{"compound": "Ti7Ta2", "space_group": "#189", "method": "r2SCAN meta-GGA", "average volume per atom [Å³/atom]": 17}